RPBE run on BiIn4Te3 (space group No. 139) (remark: on (100)) finished: double layer's capacitance in RPBE = 14.3 μF/cm², potential of zero charge in RPBE = -0.48 V
RPBE run on L12 Pd3Au (remark: on (111)) finished: double layer's capacitance in RPBE = 14.3 μF/cm², potential of zero charge in RPBE = 0.43 V
RPBE run on Pd2AuHg (space group No. 225) (remark: on (110)) finished: double layer's capacitance in RPBE = 14.2 μF/cm², potential of zero charge in RPBE = -0.01 V
RPBE run on B2 FeCo (space group Pm-3m) (remark: on (110)) finished: double layer's capacitance in RPBE = 20.7 μF/cm², potential of zero charge in RPBE = -0.15 V
RPBE run on CuGeAsTe (space group R3m) (remark: on (01−12)) finished: double layer's capacitance in RPBE = 13.9 μF/cm², potential of zero charge in RPBE = 0.20 V
RPBE run on SnBi (space group No. 119) (remark: on (100)) finished: double layer's capacitance in RPBE = 15.4 μF/cm², potential of zero charge in RPBE = -0.73 V
RPBE run on Pd16S7 (space group I-43m) (remark: on (111)) finished: double layer's capacitance in RPBE = 14.8 μF/cm², potential of zero charge in RPBE = 0.24 V
RPBE run on HgSn3SbAs (space group P21/m) (remark: on (100)) finished: double layer's capacitance in RPBE = 15.0 μF/cm², potential of zero charge in RPBE = -0.68 V
RPBE run on Co9Ge4B2 (space group No. 121) (remark: on (110)) finished: double layer's capacitance in RPBE = 16.0 μF/cm², potential of zero charge in RPBE = -0.01 V
RPBE run on InSn2Bi (space group No. 59) (remark: on (102)) finished: double layer's capacitance in RPBE = 15.9 μF/cm², potential of zero charge in RPBE = -0.92 V
RPBE run on FeCo4Al3 (space group No. 123) (remark: on (110)) finished: double layer's capacitance in RPBE = 17.4 μF/cm², potential of zero charge in RPBE = -0.10 V
RPBE run on Pd3B (space group Pnma) (remark: on (001)) finished: double layer's capacitance in RPBE = 15.7 μF/cm², potential of zero charge in RPBE = 0.02 V
RPBE run on TaPd12Sn3 (space group P4/mmm) (remark: on (001)) finished: double layer's capacitance in RPBE = 17.7 μF/cm², potential of zero charge in RPBE = -0.51 V
RPBE run on In3Te4 (space group No. 166) (remark: on (0001)) finished: double layer's capacitance in RPBE = 12.0 μF/cm², potential of zero charge in RPBE = 0.09 V
RPBE run on Mo3Se4 (space group R-3) (remark: on (10−11)) finished: double layer's capacitance in RPBE = 14.2 μF/cm², potential of zero charge in RPBE = 0.23 V
RPBE run on Mn2Pd3 (space group No. 139) (remark: on (001)) finished: double layer's capacitance in RPBE = 15.2 μF/cm², potential of zero charge in RPBE = -0.22 V
RPBE run on As3Te4 (space group No. 166) (remark: on (0001)) finished: double layer's capacitance in RPBE = 14.3 μF/cm², potential of zero charge in RPBE = -0.53 V
RPBE run on In3Te2 (space group No. 166) (remark: on (01−15)) finished: double layer's capacitance in RPBE = 14.3 μF/cm², potential of zero charge in RPBE = -0.52 V
RPBE run on CuSiPSe (space group No. 160) (remark: on (11−20)) finished: double layer's capacitance in RPBE = 11.9 μF/cm², potential of zero charge in RPBE = -0.01 V
RPBE run on shandite-type Pd3Tl2S2 (remark: on (0001)) finished: double layer's capacitance in RPBE = 14.0 μF/cm², potential of zero charge in RPBE = -0.43 V
RPBE run on Co2MnGe (space group No. 225) (remark: on (110)) finished: double layer's capacitance in RPBE = 18.3 μF/cm², potential of zero charge in RPBE = -0.34 V
RPBE run on As3Se4 (space group C2/m) (remark: on (11−2)) finished: double layer's capacitance in RPBE = 12.1 μF/cm², potential of zero charge in RPBE = -0.26 V
RPBE run on NiGe2 (space group No. 64) (remark: on (111)) finished: double layer's capacitance in RPBE = 15.2 μF/cm², potential of zero charge in RPBE = -0.23 V
RPBE run on Ni3RhSi4 (space group P21/m) (remark: on (012)) finished: double layer's capacitance in RPBE = 15.6 μF/cm², potential of zero charge in RPBE = -0.12 V
RPBE run on Ge5SbTe7 (space group No. 8) (remark: on (001)) finished: double layer's capacitance in RPBE = 13.8 μF/cm², potential of zero charge in RPBE = -0.01 V
RPBE run on ordered Sn0.5Ge0.5 (space group No. 216) (remark: on (100)) finished: double layer's capacitance in RPBE = 14.3 μF/cm², potential of zero charge in RPBE = -0.63 V
RPBE run on Pd6Au5Bi (space group No. 71) (remark: on (123)) finished: double layer's capacitance in RPBE = 14.7 μF/cm², potential of zero charge in RPBE = 0.12 V